Compound, Space group, Case, Theory, Isotropic part of the nitrogen-14 hyperfine tensor [MHz], Nitrogen-14 anisotropic hyperfine parameter (A∥ − a)/2 [MHz], ¹⁴N nuclear quadrupole coupling constant [MHz], Voronoi spin population of the atom [electrons]
aluminum nitride (AlN), -, "Sc–Be defect pair (Sc_Al–Be_Al), charge 0, spin 1/2, about C1 symmetry, nucleus: N with 4 Al at 1.89 to 1.90 Å, 2.88 Å from the atom with the most spin", DD-PBE0 on HSE06 geometries, 3.73, 2.54, 0.20, 0.044
wurtzite GaN, P63mc, "Ca on Ga's site next to Mg on Ga's site, charge 0, spin 1, about C1 symmetry, nucleus: N with 2 Ga at 1.93 Å, 1 Mg at 2.09 Å and 1 Ca at 2.23 Å, with the most spin", DD-PBE0 on HSE06 geometries, 11.0, 17.7, 4.56, 0.761
BN, F-43m, "Be on B's site next to Mg on B's site, charge -1, spin 1/2, about Cs symmetry, nucleus: N with 4 B at 1.54 to 1.57 Å, 2.31 Å from the atom with the most spin, mean of 2 alike", DD-PBE0 on HSE06 geometries, 6.58, 3.70, 0.40, 0.057